r2SCAN gives an O atom (bonded to 2 In and 1 Ga; to 3 In and 1 Ga without the defect; 2.89 Å from the defect) at interstitial H (charge +1; as a hydroxyl; nearest metals Ga at 2.4 Å, In at 2.5 Å, In at 2.8 Å, In at 2.9 Å and In at 3.0 Å) in amorphous In-Ga-Zn oxide (In:Ga:Zn = 3:2:1) (remark: not checked against measurements; a learned potential made the glass; without the cell's charged background, about 0.2 eV higher per unit of positive charge; with the core hole its sign may differ) an initial-state chemical shift of the O 1s binding energy from its mean in the defect-free film of 0.14 eV and an initial-state ΔBE(O 1s) vs. the same atom without the defect of 0.12 eV.
harmonic transition-state theory on RPBE//rev-vdW-DF2 predicts that SiH3CH3(ads) → CH3(ads) + SiH3(ads) on Mo3Si(110) (Si termination, Br precoverage 7.4 nm⁻²) (cell cross-section 1.35 nm^2) has a log10 of the reactive sticking probability at 300 °C, assuming no blocking by the layer of -27.5.
rev-vdW-DF2 gives the band of the symmetric C-H stretch of CH3 bonded to Si (3 modes per cell) at the reacting site after the step SiMe3(NMe2) → SiMe3* + NMe2* on bare α-quartz SiO2(0001), closed by siloxane bridges (1.4 nm² cell) (remark: the product may have lower forms) a mean bond distance of the stretching bonds of 1.103 Å.
PBEsol predicts that Sn-doped polar orthorhombic Hf0.5Zr0.5O2 (Pca2₁) with Sn on 6.25% of cation sites ((111)-oriented film at 0% epitaxial strain, biaxial, one Hf15Zr15Sn2O64 special quasirandom structure, uniform switching through the t-phase) (remark: the same calculation in r2SCAN+rVV10 missed its lab check; real films switch at far lower fields) has an intrinsic Ec from the steepest slope of the path (forward) of 13.5 MV/cm and an ideal coercive field from the steepest point of the switching energy profile, backward of 13.8 MV/cm.
r2SCAN gives an O atom (bonded to 1 Ga and 3 Zn; 3.75 Å from the defect) at an O vacancy (charge +2; the missing O was bonded to 2 Ga and 1 Zn; nearest metals Ga at 2.0 Å, Ga at 2.4 Å, Zn at 2.9 Å, Ga at 3.0 Å and Zn at 3.7 Å) in amorphous Ga-Zn-O with Ga:Zn = 2:1 (remark: such values missed their lab check; a learned potential made the glass; includes a lasting rearrangement of the glass) a C_Q (e²qQ/h) of ¹⁷O of 2.81 MHz and an EFG asymmetry parameter η of 0.14.
r2SCAN gives planar-constrained hexagonal h-BeO with 50% of the cations replaced by Zn (relaxed lattice parameters and positions (zero stress), one Be24Zn24O48 SQS, no configurational averaging) (remark: not checked against measurements) a lattice constant a of 3.024 Å and a lattice constant c of 4.889 Å.
rev-vdW-DF2 gives N at a subsurface interstitial site of Mo(100) (N adlayer at 5.0 at./nm² (4 at./cell), most weakly held atom buried at its energetically preferred site no more than 2.15 Å down, rest of the layer still on the surface) a maximum displacement of a substrate atom due to all N atoms in the supercell of 0.42 Å and a total strain energy of the substrate in the simulation cell, arising from all its N atoms of 2.72 eV.
r2SCAN+rVV10//rev-vdW-DF2 predicts that CHCHCCHCHCHO* + O* -> CHCHCCHCHCO* + OH* on Rh (100) (remark: not checked against measurements) has a reaction energy relative to isolated adsorbed species, without coadsorbate interactions of -0.43 eV.
r2SCAN gives interstitial I in Pt in Fm-3m (another low site, I next to 6 Pt, 1.97 Å from the nearest ideal Pt site) (remark: run without spin, though r2SCAN would give the crystal moments) a lowest of the three local vibrational mode energies of I (host atoms fixed) of 27 meV, a ħω_2 of I in the frozen host (ω1 ≤ ω2 ≤ ω3) of 27 meV and a ħω_max of the three I modes (fixed host) of 27 meV.
HSE06 on r2SCAN geometries predicts that an O atom (bonded to 1 Ga and 3 Zn at 1.88 to 2.40 Å) in amorphous In-Ga-Zn oxide (In:Ga:Zn = 1:1:4) (defect-free, quenched sample 5) (remark: such values missed their lab check; a learned potential made the glass) has a C_Q (e²qQ/h) of ¹⁷O of 3.88 MHz.
HSE06 on r2SCAN geometries gives an O atom (bonded to 1 In and 3 Zn at 1.92 to 2.17 Å) in amorphous In-Zn-O with In:Zn = 1:5 (melt-quench model no. 3, without defects) (remark: such values missed their lab check; a learned potential made the glass) a C_Q (e²qQ/h) of ¹⁷O of 2.61 MHz.
rev-vdW-DF2 predicts that the reaction Al(CH3CH(CH2)CH3)F* → AlF* + CH3CH(CH2)CH3* on Al-terminated D023-ZrAl3(110) has a length of the breaking Al-C bond in the transition state of 2.37 Å, a ν‡ (magnitude of the imaginary frequency, fixed slab) of 16 cm^-1, a net charge on the adsorbate at the saddle point (Bader partitioning) of -0.76 e and a ZPE correction to Ea,fwd of -0.02 eV.
r2SCAN predicts that Tc on Ga's site in zinc-blende GaAs in F-43m (charge 0) (remark: such values missed their lab check, which had only other elements; one k-point can split like atoms by about 0.3 eV) has an initial-state contribution to the Ga 2p XPS binding-energy shift from the pristine crystal, averaged over 11 atoms 4.0 Å from the defect centre of -0.05 eV.
RPBE on PBEsol geometries gives substitutional Ti on the Nb site at the 1/2⟨111⟩ edge dislocation in cubic niobium in #229 (slip vector 1/2⟨111⟩ on (110), line sense along ⟨112⟩, one defect per 8.0 Å of dislocation length) (remark: the same calculation in r2SCAN missed its lab check in other metals) a dislocation binding energy Eb (Eb > 0 means attraction) of 0.25 eV.
HSE06 gives W on C's site in C in Fd-3m (net spin 0 μB at charge +2 and 1 μB at charge +1) a (2+/+) thermodynamic transition level above the valence band edge of 0.42 eV and a (2+/+) thermodynamic transition level below the conduction band edge of 4.88 eV.
r2SCAN on HSE06 geometries gives a substitutional Li impurity at the Ga site next to a substitutional C impurity at the O site (Li_{Ga}–C_{O}) in monoclinic gallium oxide (charge +1, spin 1/2, on the Ga site with 6 O at a mean 2.00 Å and the O site with 4 Ga at a mean 2.01 Å, about Cs symmetry, nucleus: Ga with 5 O at 1.91 to 2.00 Å, 3.41 Å from the atom with the most spin, mean of 2 alike) (remark: this charge is never the stable one; the isotropic part lacks core polarization; in a test radical the isotropic part was over 25% off the all-electron value) an isotropic hyperfine parameter a(⁶⁹Ga) of 28.4 MHz and an axial hyperfine coupling constant b of ⁶⁹Ga (with A∥ = a + 2b) of 1.63 MHz.
HSE06 on r2SCAN geometries gives an O atom (bonded to 2 In and 1 Ga at 1.83 to 2.26 Å) in amorphous In-Ga-O with In:Ga = 2:1 (melt-quench model no. 7, without defects) (remark: such values missed their lab check; a learned potential made the glass) a C_Q (e²qQ/h) of ¹⁷O of 4.21 MHz.
r2SCAN ΔSCF predicts that an In atom (neighbours O at 2.16, 2.18, 2.21, 2.29, 2.39 and 2.60 Å; H at 1.84 Å; nearest metal In at 3.28 Å; 1.84 Å from the defect) at interstitial H (charge -1; as H on metal; nearest metals In at 1.8 Å, In at 2.1 Å, In at 2.3 Å, In at 2.8 Å and In at 3.5 Å) in amorphous In-Ga oxide (In:Ga = 3:1) (remark: not checked against measurements; a learned potential made the glass; usually not the lowest form at this charge; without the cell's charged background, about 0.2 eV higher per unit of positive charge) has an In 3d core-level shift (CLS) from the mean In binding energy in the pristine film of 0.00 eV.
r2SCAN predicts that a Zn atom (bonded to 4 O; 3.59 Å from the defect) at an O vacancy (charge +2; the missing O was bonded to 4 In; nearest metals In at 2.3 Å, In at 2.5 Å, In at 2.6 Å, Zn at 3.2 Å and In at 3.4 Å) in amorphous In-Ga-Zn-O (In:Ga:Zn = 4:2:3) (remark: not checked against measurements; a learned potential made the glass; without the cell's charged background, about 0.2 eV higher per unit of positive charge; with the core hole its sign may differ) has an initial-state chemical shift of the Zn 1s binding energy from its mean in the defect-free film of -0.05 eV and an initial-state ΔBE(Zn 1s) vs. the same atom without the defect of -0.02 eV.
optB88-vdW//rev-vdW-DF2 predicts that CH3OH(ads) on Ir(211) with an initial acetylacetonate coverage of 1.6 per nm² (1.82 nm² cell, acac: acetylacetonate) (remark: the same calculation in rev-vdW-DF2 missed its lab check on clean surfaces; the layer has a lower arrangement that the search missed; the search may have missed a lower arrangement of the layer; the clean surface's cell may differ in width) has a ΔΔE_ads vs. clean surface (positive = weaker binding) of -0.18 eV.
transition-state theory on r2SCAN+rVV10 predicts that the reaction SiCl4(g) → SiCl3* + Cl* (dissociative adsorption) at the two atoms of one dimer (bare Ge and bare Ge) on otherwise Cl-terminated Ge(001)-(2×1) (periodic surface cell, 2.56 nm²) (remark: this method missed its lab check on barriers) has a base-10 logarithm of the per-site rate (s⁻¹, per free site) of barrier crossing from the gas at 1 Torr and 300 °C of -1.9, a base-10 logarithm of the per-site rate (s⁻¹, per free site) of barrier crossing from the gas at 1 Torr and 400 °C of -1.4, a base-10 logarithm of the per-site rate (s⁻¹, per free site) of barrier crossing from the gas at 1 Torr and 500 °C of -1.0, a log10(k/s⁻¹) from the adsorbed state at 300 °C of 4.2, a log10(k/s⁻¹) from the adsorbed state at 400 °C of 5.3 and a log10(k/s⁻¹) from the adsorbed state at 500 °C of 6.2.
DD-PBE0 on HSE06 geometries predicts that a substitutional P impurity at the N site next to a substitutional Mg impurity at the Ga site (P_{N}–Mg_{Ga}) in wurtzite gallium nitride (charge 0, spin 1/2, about C3v symmetry, nucleus: Ga with 3 N at 1.92 to 1.95 Å and 1 P at 2.23 Å, 2.23 Å from the atom with the most spin, mean of 3 alike) (remark: the isotropic part lacks core polarization) has an isotropic hyperfine parameter a(⁶⁹Ga) of -41.3 MHz and an axial hyperfine coupling constant b of ⁶⁹Ga (with A∥ = a + 2b) of 3.48 MHz.
r2SCAN predicts that Al on Ge's site next to Y on Ge's site in alpha-quartz GeO2 in P3121 (charge 0, atom: O with 1 O at 1.50 Å, 1 Al at 1.87 Å and 1 Y at 2.26 Å, bonded to the defect's own O) has a ground-state partial charge on oxygen from Bader analysis of -0.81 e and a change in O Bader charge relative to the perfect crystal of 0.45 e.
PBEsol on r2SCAN geometries predicts that interstitial F (2.1 Å into the monoclinic ZrO2(010) from the electrode's outer plane; nearest its centre are F at 0.0 Å, Ti at 2.1 Å and Zr at 2.2 Å) in a stack of (010)-oriented monoclinic ZrO2 between two (001)-oriented TiN electrodes with O added at an areal density of 5.5 nm⁻² (remark: atoms' shifts narrowly missed their lab check; one small model of the interface; includes a wider rearrangement of the stack) has an initial-state O 1s BE shift due to the defect for the atom with the lower of 2 distinct values 3.4 Å from its center of -0.03 eV, a defect-induced O 1s XPS binding energy shift in the initial-state approximation for the one atom of the higher-valued of 2 types located 3.4 Å from the center of the defect of 0.03 eV, an initial-state contribution to the defect-induced O 1s binding-energy shift of an atom 3.5 Å from the defect's center of 0.24 eV and an initial-state contribution to the defect-induced Ti 2p binding-energy shift of an atom 3.5 Å from the defect's center of -0.01 eV.
rev-vdW-DF2 predicts that the band of the antisymmetric Hf-N stretch of NH2 bonded to Hf (mixed with the rock of NH2 bonded to Hf; the lower in wavenumber of 2 such; one mode per cell) at the reacting site after the step N-H* + N-Hf(NH2)3* → (N)2Hf(NH2)2* + NH3 (earlier: HfCl4 binds at N-H and loses Cl as HCl, then NH3 replaces the grafted group's Cl with NH2, releasing HCl (three times)) on NH2/NH-terminated β-Si3N4(0001) (6.0 NH2 nm⁻², 6.0 NH nm⁻²) (supercell cross-section 1.5 nm²) (remark: such values missed their lab check in r2SCAN+rVV10; the product may have lower forms) has a band position (harmonic approximation) of 490 cm^-1.
optB88-vdW on rev-vdW-DF2 geometries predicts that an ordered monolayer of the carboxylic acid C8H8O2 (R-COOH → RCOO* + ½ H2, R = benzyl) on bare Al(111) (4.15 molecules per nm², 2 per cell) (remark: not checked against measurements; noisy by about 0.05 eV) has a bare-surface work function Φ0 of 4.22 eV.
r2SCAN gives a Ga atom (bonded to 5 O; 2.40 Å from the defect) at interstitial H (charge -1; as a hydroxyl; nearest metals Ga at 2.4 Å, Ga at 2.4 Å, Ga at 2.5 Å, In at 2.6 Å and Ga at 3.1 Å) in amorphous In-Ga-O with In:Ga = 1:2 (remark: not checked against measurements; a learned potential made the glass; metals trap two of the electrons, and in HSE06 such forms are almost never as stable as charge +1; includes a lasting rearrangement of the glass; without the cell's charged background, about 0.2 eV higher per unit of positive charge; with the core hole its sign may differ) an initial-state chemical shift of the Ga 1s binding energy from its mean in the defect-free film of 0.05 eV and an initial-state ΔBE(Ga 1s) vs. the same atom without the defect of -0.22 eV.
r2SCAN-D4//ωB97X-D3(BJ) predicts that an intermediate of the gas-phase ligand exchange Hf(N(CH3)2)4 + AlCl3 → Hf(N(CH3)2)3Cl + Al(N(CH3)2)Cl2 (total spin 0, having both the existing and the new bonds) (remark: not checked against measurements) has an enthalpy minus the summed enthalpies of the isolated reactants, all at 298 K of -207.6 kJ/mol.
r2SCAN predicts that Pd diffusion along the Σ5 (310)[001] symmetric tilt grain boundary in fcc Cu (remark: this method missed its lab check) has an activation energy for diffusion along [001] (including any defect formation energy) of 1.40 eV, an activation energy for diffusion along [1-30] (including any defect formation energy) of 1.52 eV, a minimum activation energy over directions, referenced to bulk diffusion of -0.66 eV and a lowest grain-boundary diffusion activation energy relative to bulk, including the segregation energy of -1.14 eV.
HISS gives N_O point defect close to the interface of amorphous Al2O3 on amorphous InGa3Zn2O8 (1.2 Å into the amorphous Al2O3 from interface 1, at a site bonded to 2 Al + 1 Ga, Fermi level at the VBM of amorphous InGa3Zn2O8, against N2 molecules and O2 molecules) (remark: one site in one model; includes a wider rearrangement of the stack; not converged with the cell's size; an unsure charge correction; not checked against measurements) a formation energy of the +4 charge state of -3.21 eV.
optB88-vdW//rev-vdW-DF2 predicts that the forward step Co(CH3CH(CH3)NC(CH2)NCH(CH3)CH3)* → Co* + CH3CH(CH3)NC(CH2)NCH(CH3)CH3* on the mixed Co/Si-terminated CoSi2(110) surface (remark: the same calculation in rev-vdW-DF2 missed its lab check; the saddle has no imaginary mode on a rigid slab; the barrier may be too low, as DFT didn't follow the whole path) has an activation barrier relative to the adsorbed reactant of 0.74 eV.
r2SCAN+rVV10//rev-vdW-DF2 predicts that HCl/Ni2Al3(10-11) (Al-terminated) (remark: the same calculation in rev-vdW-DF2 missed its lab check; some starts fell apart, so it may be short-lived) has an adsorption energy, with more negative values meaning stronger binding of -0.29 eV.